DFT (r2SCAN) run on CaFeOS [Cmc21] finished: highest zone-centre vibration of the computed cell = 670.8 cm⁻¹, largest spin moment on one atom = 3.095 μB
GFN1-xTB (tight binding) run on Ga4NP2As [Pmm2] finished: highest zone-centre vibration of the computed cell = 375.4 cm⁻¹
PET-MAD-S 1.6 (machine-learned potential) run on ZrTaSi [I4/mmm] finished: highest zone-centre vibration of the computed cell = 336.1 cm⁻¹
hybrid DFT (HSE06) run on CuAgHgI4 [I-4] finished: highest zone-centre vibration of the computed cell = 127.2 cm⁻¹, energy of mixing from Ag2HgI4 and Cu2HgI4 in the I-42m structure = -0.223 meV/atom
DFT (PBEsol) run on In3AlAs2P2 [Cmm2] finished: highest zone-centre vibration of the computed cell = 385.0 cm⁻¹
rVV10 run on InSbSTe2 [C2/m] finished: highest zone-centre vibration of the computed cell = 212.9 cm⁻¹
DFT (PBEsol) run on zircon-type ScPO4 [I41/amd] finished: highest zone-centre vibration of the computed cell = 1063 cm⁻¹
DFT (PBEsol) run on SnPbO3 [R3] finished: highest zone-centre vibration of the computed cell = 588.0 cm⁻¹
DFT-LDA run on Cs2FeGeTe4 [I-42m] finished: highest zone-centre vibration of the computed cell = 252.2 cm⁻¹, largest spin moment on one atom = 3.393 μB
r2SCAN+D3(BJ) run on Pd2Te2IBr3 [Pm] finished: highest zone-centre vibration of the computed cell = 218.8 cm⁻¹
DFT (PBEsol) run on AlGa3N2PAs [Cm] finished: highest zone-centre vibration of the computed cell = 553.9 cm⁻¹, energy of mixing from Ga4N2PAs and Al4N2PAs in the I-42m structure = -2.184 meV/atom
PET-MAD-S 1.6 (machine-learned potential) run on ZrPd2 [Fmmm] finished: highest zone-centre vibration of the computed cell = 195.3 cm⁻¹
DFT (r2SCAN) run on rock salt vanadium monocarbide [Fm-3m] finished: highest zone-centre vibration of the computed cell = 649.5 cm⁻¹, Poisson's ratio (Hill average) = 0.209, longitudinal speed of sound in a polycrystal = 10.38 km/s, transverse speed of sound in a polycrystal = 6.299 km/s, elastic Debye temperature = 999.0 K; vs measured: Poisson's ratio = 0.22 (298 K)
DFT (r2SCAN) run on Sn5PbSi4Ge2 [P1] finished: highest zone-centre vibration of the computed cell = 380.4 cm⁻¹, energy of mixing from Sn3Si2Ge and Pb3Si2Ge in the Imm2 structure = 7.669 meV/atom
PET-OMat-S (machine-learned potential) run on CuNi2Co [P4/mmm] finished: highest zone-centre vibration of the computed cell = 288.1 cm⁻¹
DFT (PBEsol) run on SrMgZn2H7F [Amm2] finished: highest zone-centre vibration of the computed cell = 1600 cm⁻¹
DFT (r2SCAN) run on CdSe [Fm-3m] finished: highest zone-centre vibration of the computed cell = 158.2 cm⁻¹, density of states within about 0.4 eV of the Fermi level = 0.297 states/eV per atom
MACE-MPA-0 (machine-learned potential) run on AlTaO4 [I41md] finished: highest zone-centre vibration of the computed cell = 844.7 cm⁻¹
DFT (r2SCAN) run on CsK2H6N3 [Cm] finished: highest zone-centre vibration of the computed cell = 3456 cm⁻¹
DFT (r2SCAN) run on HgTe [F-43m] finished: highest zone-centre vibration of the computed cell = 100.4 cm⁻¹
DFT (r2SCAN) run on PtAuAl4 [P4/mmm] (remark: doubtful: the k-mesh, or the interpolation on it, may be too coarse) finished: highest zone-centre vibration of the computed cell = 338.3 cm⁻¹
DFT (r2SCAN) run on MnTe [Cmc21], +1.2% biaxial strain in the (100) plane finished: highest zone-centre vibration of the computed cell = 186.4 cm⁻¹, largest spin moment on one atom = 4.492 μB, energy relative to the unstrained cell = 1.646 meV/atom, mean in-plane stress, positive in tension = 0.704 GPa; vs measured: unstrained MnTe (NiAs type, P63/mmc): ordered moment = 5 μB (for Mn)
DFT (r2SCAN) run on CaC2 (calcium acetylide) [P42/mnm] finished: highest zone-centre vibration of the computed cell = 1949 cm⁻¹
DFT (r2SCAN) run on stannite-type Zn2CuInS4 finished: highest zone-centre vibration of the computed cell = 336.6 cm⁻¹
hybrid DFT (HSE06) run on CaHfO3 (calcium hafnium oxide) [Cmcm] finished: highest zone-centre vibration of the computed cell = 743.5 cm⁻¹
DFT (r2SCAN) run on SnSi2Ge2O9 [C2] finished: highest zone-centre vibration of the computed cell = 1096 cm⁻¹, energy of mixing from SnGe4O9 and SnSi4O9 in the C2 structure = -17.29 meV/atom
r2SCAN+D3(BJ)-ATM run on Rb2MgI3Cl [Immm] finished: highest zone-centre vibration of the computed cell = 271.4 cm⁻¹
DFT (r2SCAN) run on Al4S4TeSe [Imm2] finished: highest zone-centre vibration of the computed cell = 493.7 cm⁻¹, energy of mixing from Al2S2Se and Al2S2Te in the I41md structure = 1.436 meV/atom
hybrid DFT (HSE06) run on ScInO3 [Pnma] finished: highest zone-centre vibration of the computed cell = 674.9 cm⁻¹
DFT (r2SCAN) run on Cs2H2STe [Pm] finished: highest zone-centre vibration of the computed cell = 2655 cm⁻¹
r2SCAN+D4 run on RbNaH2 [Amm2] finished: highest zone-centre vibration of the computed cell = 915.6 cm⁻¹
hybrid DFT (HSE06) run on Zr3Si3N8 [R-3m] finished: highest zone-centre vibration of the computed cell = 913.7 cm⁻¹, energy of mixing from Si3N4 and Zr3N4 in the Fd-3m structure = 316.6 meV/atom